First-principles data

## LuSbO4 (No. 141)
HSE06 results
G_VRH: 53.19 GPa
modulus of elasticity (Hill average): 140.7 GPa
c11: 225.3 GPa
c12: 50.27 GPa
c13: 91.70 GPa
c33: 299.2 GPa

## Ga4MgSr (No. 187)
PET-OMat-S (machine-learned potential) results
G_VRH: 12.77 GPa
modulus of elasticity (Hill average): 34.07 GPa
c11: 75.24 GPa
c12: 31.90 GPa
c13: 36.86 GPa
c33: 29.80 GPa

## Cu4Ca2SiGeS8 (Amm2)
SevenNet-l3i5 (machine-learned potential) results
G_VRH: 16.66 GPa
modulus of elasticity (Hill average): 45.67 GPa
Poisson's ratio (Hill): 0.370
longitudinal sound velocity vl (polycrystalline): 4.782 km s⁻¹
S-wave velocity of the polycrystalline material: 2.169 km s⁻¹
Debye temperature from elastic constants: 267.1 K

## matlockite-type BiOI
r2SCAN+D3(BJ) results
G_VRH: 21.58 GPa
modulus of elasticity (Hill average): 53.69 GPa
c11: 108.3 GPa
c12: 41.90 GPa
c13: 15.34 GPa

## Zr3RuZn2 (I4/mmm), I4/mmm order with 67% unlike pairs
MACE-MPA-0 (machine-learned potential) results
G_VRH: 32.38 GPa
modulus of elasticity (Hill average): 89.48 GPa
maximum phonon frequency at Γ (simulation cell): 198.1 cm-1
energy relative to the P4/mmm ordering: 40.77 meV atom⁻¹
Poisson's ratio (Hill): 0.382
longitudinal sound velocity vl (polycrystalline): 4.691 km s⁻¹

## CdPb2S3 (No. 139)
SevenNet-0 (machine-learned potential) results
G_VRH: 18.23 GPa
modulus of elasticity (Hill average): 47.60 GPa
c11: 72.07 GPa
c12: 38.10 GPa
c13: 15.64 GPa
c33: 85.36 GPa

## Rh3Zn2Bi (P-3m1)
PET-OMAD-S (machine-learned potential) results
G_VRH: 32.03 GPa
modulus of elasticity (Hill average): 90.16 GPa
c11: 238.2 GPa
c12: 139.3 GPa
c13: 122.5 GPa
c33: 223.2 GPa

## MgCsP (No. 129)
MACE-MPA-0 (machine-learned potential) results
G_VRH: 15.04 GPa
modulus of elasticity (Hill average): 37.46 GPa
c11: 67.03 GPa
c12: 12.35 GPa
c13: 14.88 GPa
c33: 24.78 GPa

## InPd5Lu4 (No. 123), keeping the Sc4Pd5In lattice
SevenNet-l3i5 (machine-learned potential) results
G_VRH: 24.98 GPa
modulus of elasticity (Hill average): 71.09 GPa
c11: 172.9 GPa
c12: 145.1 GPa
c13: 140.2 GPa
c33: 181.2 GPa

## Nb4CrCuB4 (P4/m)
PET-OMat-S (machine-learned potential) results
G_VRH: 158.6 GPa
modulus of elasticity (Hill average): 390.8 GPa
c11: 407.8 GPa
c12: 149.0 GPa
c13: 165.0 GPa
c33: 413.3 GPa

## CdAg2SiSSe3 (No. 8)
GAM results
G_VRH: 15.02 GPa
modulus of elasticity (Hill average): 40.02 GPa
Poisson's ratio (Hill): 0.332
longitudinal sound velocity vl (polycrystalline): 3.528 km s⁻¹
S-wave velocity of the polycrystalline material: 1.769 km s⁻¹

## NiAu5Sb (No. 123)
PET-OMat-S (machine-learned potential) results
G_VRH: 18.33 GPa
modulus of elasticity (Hill average): 51.98 GPa
c11: 125.7 GPa
c12: 89.56 GPa
c13: 97.97 GPa
c33: 128.3 GPa

## Ta4CoFe3 (I4/mmm)
MACE-MPA-0 (machine-learned potential) results
G_VRH: 54.72 GPa
modulus of elasticity (Hill average): 151.1 GPa
c11: 292.2 GPa
c12: 151.3 GPa
c13: 185.9 GPa
c33: 266.7 GPa

## InRuMn2N (No. 123)
SevenNet-l3i5 (machine-learned potential) results
G_VRH: 71.09 GPa
modulus of elasticity (Hill average): 195.5 GPa
c11: 500.3 GPa
c12: 206.6 GPa
c13: 179.0 GPa
c33: 299.2 GPa

## Cs2HfClBr5 (I4mm)
PET-MAD-S 1.6 (machine-learned potential) results
G_VRH: 6.17 GPa
modulus of elasticity (Hill average): 15.71 GPa
c11: 21.50 GPa
c12: 4.90 GPa
c13: 8.22 GPa
c33: 18.32 GPa

## Hf2InYO7 (No. 74)
SevenNet-l3i5 (machine-learned potential) results
G_VRH: 76.54 GPa
modulus of elasticity (Hill average): 199.0 GPa
Poisson's ratio (Hill): 0.300
longitudinal sound velocity vl (polycrystalline): 5.875 km s⁻¹
S-wave velocity of the polycrystalline material: 3.141 km s⁻¹
Debye temperature from elastic constants: 443.2 K

## Ag3Pt2 (No. 166)
SevenNet-l3i5 (machine-learned potential) results
G_VRH: 38.88 GPa
modulus of elasticity (Hill average): 107.0 GPa
c11: 244.5 GPa
c12: 125.8 GPa
c13: 90.56 GPa
c33: 199.6 GPa

## ordered InAs0.25Sb0.75 (No. 23)
PET-OMat-S (machine-learned potential) results
G_VRH: 22.62 GPa
modulus of elasticity (Hill average): 58.77 GPa
Poisson's ratio (Hill): 0.299
longitudinal sound velocity vl (polycrystalline): 3.383 km s⁻¹
S-wave velocity of the polycrystalline material: 1.811 km s⁻¹
Debye temperature from elastic constants: 200.5 K

## Sn7C3 (No. 8)
PET-OMAD-S (machine-learned potential) results
G_VRH: 11.06 GPa
modulus of elasticity (Hill average): 30.71 GPa
Poisson's ratio (Hill): 0.389
longitudinal sound velocity vl (polycrystalline): 3.155 km s⁻¹
S-wave velocity of the polycrystalline material: 1.345 km s⁻¹
Debye temperature from elastic constants: 157.9 K

## CdZn2Y2 (No. 127), keeping the Y2Zn2In lattice
PET-OMAD-S (machine-learned potential) results
G_VRH: 29.83 GPa
modulus of elasticity (Hill average): 77.27 GPa
c11: 100.9 GPa
c12: 33.47 GPa
c13: 54.08 GPa
c33: 81.61 GPa

## Bi2Te2ICl (No. 156)
PET-MAD-S 1.6+D3(BJ) (machine-learned potential) results
G_VRH: 11.53 GPa
modulus of elasticity (Hill average): 29.35 GPa
c11: 44.56 GPa
c12: 17.68 GPa
c13: 13.30 GPa
c33: 25.35 GPa

## Sr2TeBr2 (R-3m)
MACE-MPA-0+D3(BJ) (machine-learned potential) results
G_VRH: 6.85 GPa
modulus of elasticity (Hill average): 17.61 GPa
c11: 37.31 GPa
c12: 11.60 GPa
c13: 8.78 GPa
c33: 11.74 GPa

## Zn3CdSe3Te (No. 160)
Stillinger-Weber (force field) results
G_VRH: 29.31 GPa
modulus of elasticity (Hill average): 76.63 GPa
c11: 123.0 GPa
c12: 52.49 GPa
c13: 39.26 GPa
c33: 95.49 GPa

## ScWN3 (R3c)
PET-OMat-S (machine-learned potential) results
remark: doubtful: the cell is unstable against strain in DFT
G_VRH: 53.25 GPa
modulus of elasticity (Hill average): 146.2 GPa
c11: 366.8 GPa
c12: 168.8 GPa
c13: 106.0 GPa
c33: 272.0 GPa

## SrHfTeO6 (P312), on the lattice of SrPtTeO6
PBEsol results
G_VRH: 43.39 GPa
modulus of elasticity (Hill average): 115.4 GPa
c11: 231.1 GPa
c12: 133.4 GPa
c13: 69.18 GPa

## In5Ag (No. 123)
PET-OMAD-S (machine-learned potential) results
G_VRH: 6.21 GPa
modulus of elasticity (Hill average): 17.83 GPa
c11: 57.73 GPa
c12: 36.80 GPa
c13: 42.34 GPa
c33: 54.15 GPa

## RhCr5 (No. 123)
SevenNet-0 (machine-learned potential) results
G_VRH: 53.17 GPa
modulus of elasticity (Hill average): 147.7 GPa
c11: 291.5 GPa
c12: 172.1 GPa
c13: 185.7 GPa
c33: 340.7 GPa

## B4PAsSb2 (No. 38), under an applied pressure of 1 GPa
MACE-MPA-0 (machine-learned potential) results
G_VRH: 51.90 GPa
modulus of elasticity (Hill average): 138.7 GPa
Poisson's ratio (Hill): 0.336
longitudinal sound velocity vl (polycrystalline): 6.298 km s⁻¹
S-wave velocity of the polycrystalline material: 3.128 km s⁻¹
Debye temperature from elastic constants: 420.4 K

## Mg2BaAs2O8 (No. 148)
SevenNet-0 (machine-learned potential) results
G_VRH: 37.78 GPa
modulus of elasticity (Hill average): 92.65 GPa
c11: 157.7 GPa
c12: 55.59 GPa
c13: 28.99 GPa
c33: 51.92 GPa

## Ag6Cu (R-3)
EAM (force field) results
G_VRH: 33.76 GPa
modulus of elasticity (Hill average): 92.14 GPa
c11: 171.5 GPa
c12: 90.49 GPa
c13: 78.45 GPa
c33: 182.1 GPa

## NaAgI6 (P-1)
r2SCAN results
G_VRH: 3.69 GPa
modulus of elasticity (Hill average): 9.47 GPa
Poisson's ratio (Hill): 0.282
longitudinal sound velocity vl (polycrystalline): 1.714 km s⁻¹
S-wave velocity of the polycrystalline material: 0.944 km s⁻¹

## ordered Mg0.2Zn0.8O (No. 71)
MACE-MPA-0+D3(BJ) (machine-learned potential) results
G_VRH: 77.83 GPa
modulus of elasticity (Hill average): 204.9 GPa
Poisson's ratio (Hill): 0.316
longitudinal sound velocity vl (polycrystalline): 6.852 km s⁻¹
S-wave velocity of the polycrystalline material: 3.551 km s⁻¹
Debye temperature from elastic constants: 552.2 K